* In<sub>3</sub>Rh<sub>2</sub>Sc<sub>3</sub> [P-62m], Ir on the Rh site, substituted fraction x = 1/6: PET-OMat-S (machine-learned potential) ΔE<sub>sub</sub> 0.03 eV
* CMgN<sub>2</sub> [R-3m], Na on the Mg site, substituted fraction x = 1/16: HSE (remark: doubtful: it includes the strain energy of another functional's geometry) ΔE<sub>sub</sub> 3.59 eV
* Au<sub>2</sub>In [I4/mmm], Ni on the Au site, substituted fraction x = 1/18: HSE ΔE<sub>sub</sub> 0.46 eV
* Ag<sub>2</sub>Al<sub>2</sub>STe<sub>3</sub> [C2], Br on the S site, substituted fraction x = 1/4: HSE (remark: doubtful: it includes the strain energy of another functional's geometry) ΔE<sub>sub</sub> 1.97 eV
* Sc3Al2N5 [R-3m], S substituting for N (site 3 of 3), 1 in 20: GGA-PBEsol ΔE<sub>sub</sub> 2.03 eV
* CrMo<sub>7</sub> [R-3m], Cu on the Cr site, substituted fraction x = 1/4: GGA-PBEsol (remark: doubtful) ΔE<sub>sub</sub> 0.69 eV
* As<sub>5</sub>Ga<sub>7</sub>P<sub>2</sub> [I-4m2], Sb on the As site (site 3 of 3), substituted fraction x = 1/10: AM05 (remark: doubtful: it includes the strain energy of another functional's geometry) ΔE<sub>sub</sub> 0.66 eV
* Zr5Pb3 [P63/mcm], Sc substituting for Zr (8-fold site), 1 in 20: SG4 (remark: doubtful: it includes the strain energy of another functional's geometry) ΔE<sub>sub</sub> -0.16 eV
* Pt<sub>3</sub>RhSi<sub>4</sub>Zr<sub>2</sub> [P-4m2], Hf on the Zr site, substituted fraction x = 1/8: r²SCAN ΔE<sub>sub</sub> 0.42 eV
* beta-Ge<sub>2</sub>Mo [I4/mmm], Cd on the Mo site, substituted fraction x = 1/9: DFT-LDA (remark: doubtful: it includes the strain energy of another functional's geometry) ΔE<sub>sub</sub> 3.18 eV
* BiSc<sub>2</sub>Se [R-3m], Ta on the Sc site, substituted fraction x = 1/14: GGA-PBEsol ΔE<sub>sub</sub> 2.97 eV
* L12 Rh<sub>3</sub>Ti, Ge on the Ti site, substituted fraction x = 1/8: r²SCAN+SOC (remark: doubtful: it includes the strain energy of another functional's geometry) ΔE<sub>sub</sub> 1.60 eV
* FrNa2Cu3P2 [R-3m], Ba substituting for Fr, 1 in 4: OFR2 (remark: doubtful: it includes the strain energy of another functional's geometry) ΔE<sub>sub</sub> -0.68 eV
* AlPt<sub>3</sub> [I4/mcm], Au on the Al site, substituted fraction x = 1/8: HSE (remark: doubtful: it includes the strain energy of another functional's geometry) ΔE<sub>sub</sub> 4.17 eV
* HfTa2Nb3N6 [P-6m2], S substituting for N (next to 6 Nb), 1 in 24: GGA-PBEsol ΔE<sub>sub</sub> 3.17 eV
* Li2BaCaP2 [P-3m1], Sr substituting for Ba, 1 in 4: rSCAN (remark: doubtful: it includes the strain energy of another functional's geometry) ΔE<sub>sub</sub> -0.03 eV